Task: estimate the HSE06+D3 result for InAlAs2 in R3m.
Answer: net spin moment 0.00 Bohr magnetons per atom

Q: What does BEEF-vdW give for Cu3Sn in Pmmn?
A: The net spin moment is 0.00 Bohr magnetons per atom.

Task: estimate the HSE06 result for Mg16Cr7N24S in Pm (remark: the magnetic order is undecided).
Answer: net spin moment 0.17 Bohr magnetons per atom

Q: What does r2SCAN give for La2MgMoO6 in P-1?
A: The net spin moment is 0.00 Bohr magnetons per atom.

Q: What does PBEsol give for rhombohedral LaCuO3?
A: The net spin moment is 0.00 Bohr magnetons per atom.

Task: estimate the r2SCAN result for SrCaYBiO6 in P2_1.
Answer: net spin moment 0.00 Bohr magnetons per atom

Q: What does r2SCAN+rVV10 give for ThW2Si2C in P4/mmm?
A: The net spin moment is 0.00 Bohr magnetons per atom.

Task: estimate the r2SCAN+rVV10 result for xenotime-type LuPO4.
Answer: net spin moment 0.00 Bohr magnetons per atom

Q: What does r2SCAN give for ZrNbW in Imma?
A: The net spin moment is 0.00 Bohr magnetons per atom.

Q: What does r2SCAN+U give for Mg4VO5 in C2/m?
A: The net spin moment is 0.00 Bohr magnetons per atom.

Task: estimate the r2SCAN result for LiCeO2 in P2_1/c (remark: the magnetic order is undecided).
Answer: net spin moment 0.25 Bohr magnetons per atom

Task: estimate the r2SCAN result for Y2InSn3 in Cmmm.
Answer: net spin moment 0.00 Bohr magnetons per atom

Q: What does r2SCAN give for MnCo10B3 in Fm-3m?
A: The net spin moment is 1.24 Bohr magnetons per atom.

Task: estimate the r2SCAN+rVV10 result for stannite Cu2ZnSiTe4.
Answer: net spin moment 0.00 Bohr magnetons per atom

Q: What does r2SCAN give for Gd3RuO7 in Cmc2_1 (remark: the magnetic order is undecided)?
A: The net spin moment is 0.64 Bohr magnetons per atom.

Q: What does PBEsol give for Ba3Pt8Tl in R3m?
A: The net spin moment is 0.00 Bohr magnetons per atom.

Task: estimate the r2SCAN result for ZrMoCr in Imma.
Answer: net spin moment 0.00 Bohr magnetons per atom

Q: What does r2SCAN+rVV10 give for S8O in Pca2_1?
A: The net spin moment is 0.00 Bohr magnetons per atom.

Q: What does HSE06 give for Ba6YCr(BO3)6 in R-3 (remark: the magnetic order is undecided)?
A: The net spin moment is 0.09 Bohr magnetons per atom.

Task: estimate the r2SCAN result for Ga4GeSb2Te in I-42m.
Answer: net spin moment 0.00 Bohr magnetons per atom

Task: estimate the HSE06+D3 result for InAsS4 in I-4.
Answer: net spin moment 0.00 Bohr magnetons per atom

Q: What does r2SCAN+U+rVV10 give for GdCrO3 in Pnma (remark: the magnetic order is undecided)?
A: The net spin moment is 0.00 Bohr magnetons per atom.

Task: estimate the HSE06 result for Cu2GaBS4 in I-4.
Answer: net spin moment 0.00 Bohr magnetons per atom

Task: estimate the r2SCAN result for DyCr6Ge6 in Amm2 (remark: 4f moments left out).
Answer: net spin moment 0.00 Bohr magnetons per atom

Q: What does r2SCAN+rVV10 give for Tl2SiSe3 in P-1?
A: The net spin moment is 0.00 Bohr magnetons per atom.

Task: estimate the r2SCAN result for Si2BP in Pca2_1.
Answer: net spin moment 0.00 Bohr magnetons per atom

Q: What does r2SCAN give for Ba7CuRu16O48 in Cm?
A: The net spin moment is 0.01 Bohr magnetons per atom.

Q: What does r2SCAN give for Mg2RhAs in F-43m?
A: The net spin moment is 0.00 Bohr magnetons per atom.

Task: estimate the r2SCAN result for Al2GeTe in P-4m2.
Answer: net spin moment 0.00 Bohr magnetons per atom

Task: estimate the r2SCAN result for Sr6Ge5N2 in Pmmn.
Answer: net spin moment 0.00 Bohr magnetons per atom

Q: What does r2SCAN+rVV10 give for OsGa15Bi8P8 in C2?
A: The net spin moment is 0.00 Bohr magnetons per atom.

Q: What does r2SCANh give for AgSbSe3 in Pnma?
A: The net spin moment is 0.00 Bohr magnetons per atom.